Computed values

Task: estimate the r2SCAN+rVV10 result for a shorted capacitor of wurtzite Ga0.67Sc0.33N (0001) between N-ended ZrN(111) electrodes (8 cation planes thick, ordered alloy with zigzag chains of the rarer cation, rock-salt ZrN strained to fit the film, abrupt single-domain model, at the interface that the polarization points away from) (remark: not checked against measurements; an electrode reconstructed).
Answer: areal number density of film N to electrode Zr contacts 7.0 per nm², shortest contact distance between film N and electrode Zr atoms 2.08 Å, interatomic distance averaged over N(film)···Zr(electrode) contacts 2.08 Å, areal number density of film Ga to electrode Zr contacts 14.1 per nm², shortest contact distance between film Ga and electrode Zr atoms 3.35 Å and interatomic distance averaged over Ga(film)···Zr(electrode) contacts 3.38 Å